First-principles data

formula & symmetry & theory & result \\
\hline
tetragonal ZnPtCaSi$_{2}$ & I$\bar{4}$m2 & r2SCAN & states at the Fermi level per eV per atom of its element (Ca 3d) 0.26; states at the Fermi level per eV per atom of its element (Pt 5d) 0.26; states at the Fermi level per eV per atom of its element (Zn 3d) 0.017; states at the Fermi level per eV per atom of its element (Si 3p) 0.31 \\
orthorhombic In$_{9}$Au$_{4}$Sr$_{11}$ & Cmmm & r2SCAN & states at the Fermi level per eV per atom of its element (Sr 4d) 0.35; states at the Fermi level per eV per atom of its element (Au 5d) 0.031; states at the Fermi level per eV per atom of its element (In 5s) 0.024; states at the Fermi level per eV per atom of its element (In 5p) 0.47 \\
orthorhombic PdRhLa & Imma & r2SCAN & states at the Fermi level per eV per atom of its element (La 5d) 0.52; states at the Fermi level per eV per atom of its element (La 4f) 0.060; states at the Fermi level per eV per atom of its element (Rh 4d) 0.55; states at the Fermi level per eV per atom of its element (Pd 4d) 0.29 \\
CoIr3 & Imm2 & r2SCAN & states at the Fermi level per eV per atom of its element (Co 3d) 0.98; states at the Fermi level per eV per atom of its element (Ir 5d) 0.56 \\
tetragonal GaPdRhHf & I$\bar{4}$m2 & r2SCAN & states at the Fermi level per eV per atom of its element (Hf 5d) 0.18; states at the Fermi level per eV per atom of its element (Rh 4d) 0.11; states at the Fermi level per eV per atom of its element (Pd 4d) 0.070; states at the Fermi level per eV per atom of its element (Ga 4s) 0.003; states at the Fermi level per eV per atom of its element (Ga 4p) 0.14 \\
tetragonal AlZrMg$_{2}$ & P4/mmm & r2SCAN & states at the Fermi level per eV per atom of its element (Zr 4d) 1.13; states at the Fermi level per eV per atom of its element (Al 3p) 0.19 \\
hexagonal Al$_{6}$NiGe$_{2}$ & P$\bar{6}$2m & r2SCAN & states at the Fermi level per eV per atom of its element (Ni 3d) 0.35; states at the Fermi level per eV per atom of its element (Al 3p) 0.23; states at the Fermi level per eV per atom of its element (Ge 4s) 0.10; states at the Fermi level per eV per atom of its element (Ge 4p) 0.21 \\
hexagonal Au$_{4}$Mg$_{6}$Sr & P$\bar{6}$m2 & r2SCAN & states at the Fermi level per eV per atom of its element (Sr 4d) 0.95; states at the Fermi level per eV per atom of its element (Au 5d) 0.051 \\